Computed values

Within LAK on r2SCAN geometries, an O atom (bonded to 1 In and 3 Ga at 1.88 to 2.13 Å) in indium gallium oxide (amorphous, 1 In per 5 Ga) (melt-quench model no. 1, without defects) (remark: such values missed their lab check; a learned potential made the glass) is found to have a quadrupole coupling C_Q of ¹⁷O of -1.32 MHz.
H loss from SiHN(C(CH3)(NCH(CH3)2))(CH(CH3)2)* on Co(0001) to give SiN(C(CH3)(NCH(CH3)2))(CH(CH3)2)* and H* was studied in rev-vdW-DF2 (remark: this method missed its lab check), where its activation barrier from the adsorbed reactant equals 0.50 eV.
CHC on O-precovered Mo(110) (6.2 O/nm²) (cell cross-section 1.12 nm^2) was studied in rev-vdW-DF2, where its net Bader charge on the adsorbate equals -1.18 e, its work function change on adsorption equals -0.07 eV and its highest harmonic wavenumber of the adsorbate equals 2983 cm-1.
Within RPBE//rev-vdW-DF2, the reaction CH3C(O)CHO* → CH3C(O)CO* + H* on Cu(111) (remark: not checked against measurements) is found to have a reaction energy (each species adsorbed separately) of 0.35 eV.
Within r2SCAN-D4//ωB97X-D3(BJ), the gas-phase dissociative electron attachment e⁻ + SiF2(NHMe) → SiF(NHMe) + F⁻ (remark: not checked against measurements) is found to have a thermochemical threshold energy at 0 K of 1.45 eV.
an isolated neutral Mo–Pt atom pair (lowest-energy state found, with respect to the isolated atoms) was studied in scalar-relativistic PBE0 (remark: not checked against measurements), where its interaction energy (0.8 Å apart) equals 681.6 eV, its interaction energy (0.9 Å apart) equals 404.9 eV and its interaction energy (1 Å apart) equals 244.1 eV.
The reaction SiHCl3(g) → SiHCl2* + Cl* (dissociative adsorption) at two neighbouring top atoms (bare Si and bare Si) on H-terminated Si(111) except at the reaction site (periodic surface cell, 1.15 nm²) was studied in r2SCAN+rVV10, where its length of the new Si-Si bond in the product equals 2.35 Å and its length of the new Cl-Si bond in the product equals 2.09 Å.
the reaction Co(acac)* → Co* + acac* on Co/Si-terminated CoSi(100) (acac: acetylacetonate) was studied in RPBE//rev-vdW-DF2 (remark: the saddle has no imaginary mode on a rigid slab; the barrier may be too low, as DFT didn't follow the whole path; a much lower path may exist), where its activation barrier from the adsorbed reactant equals 0.98 eV.